{"formula": "substitutional Mn at an Al site of the coincidence interface joining Al-terminated θ-phase CuAl2(001) to Ta-terminated WC-structured TaN(0001)", "case": "substituting on the most compressed Al site, one solute atom per 1.08 nm², matched at 3:15 surface cells, rotated by 15°, TaN strained by 0.1% and -3.7%", "xc": "r2SCAN", "remark": "not checked against measurements; an idealized interface, with no sites tried inside the TaN", "impurity segregation energy with respect to a substitutional lattice site in bulk CuAl2 (negative if bound) [eV]": -0.25}
{"formula": "Ag on Cu sites at the (211) twin boundary in θ-CuAl2", "case": "one solute atom per 0.74 nm²", "xc": "PBEsol", "remark": "not checked against measurements", "segregation energy at the most stable site, relative to a substitutional site in bulk CuAl2 (negative = favorable segregation) [eV]": -0.14}